DFT-r2SCAN gives As4Ge2MgZn [#82] an average electron effective mass of 0.07 m0.
DFT-PBEsol gives C5Ge3Ti2 [#156] (remark: doubtful) an average electron effective mass of 1.08 m0.
DFT-r2SCAN predicts that the cesium rubidium bromide CsRb3Br8 [#8] (remark: doubtful) has an average electron effective mass of 0.99 m0.
DFT-r2SCAN gives InAgSSe [R-3m] an average electron effective mass of 0.12 m0.